We ran r2SCAN+rVV10 on TlInGeSe3 (P21/m) and found that its mean Bader charge (Tl) is 0.59 e, its mean Bader charge (In) is 1.24 e, its mean Bader charge (Ge) is 0.58 e and its mean Bader charge (Se) is -0.80 e.
When LaRh2GaP (P4/nmm, no. 129) is calculated with r2SCAN meta-GGA, the mean Bader charge (La) is 1.58 e, the mean Bader charge (Rh) is -0.64 e, the mean Bader charge (Ga) is 0.16 e and the mean Bader charge (P) is -0.46 e.
When CaCuAl6 (P4/mmm, no. 123) is calculated with r2SCAN meta-GGA, the quadrupole coupling size (Cu) is 4.02 MHz and the highest NQR line (Cu) is 2.01 MHz.
We ran r2SCAN meta-GGA on Nb3Ni20B6 (Fm-3m, no. 225) and found that its colour CIELAB (L*) is 81, its colour CIELAB (a*) is 3, its colour CIELAB (b*) is 2 and its colour CIELAB (C*) is 3.
We ran r2SCAN meta-GGA on MnRhIr4 (C2/m) and found that its volume is 14 Å³ per atom.
We ran r2SCAN meta-GGA on LaSnGe (Cmcm, no. 63) and found that its mean Bader charge (La) is 1.45 e, its mean Bader charge (Sn) is -0.51 e and its mean Bader charge (Ge) is -0.94 e.
We ran r2SCAN meta-GGA on Ti2FeCo3 (R-3m) and found that its site moments (Ti) is -0.85 μB, its site moments (Fe) is 2.58 μB and its site moments (Co) is 1.56 μB.
When PrRu2Si2 (I4/mmm) is calculated with r2SCAN meta-GGA, the resistivity times mean free path along worst axis is 18.9 ×10⁻¹⁶ Ω m².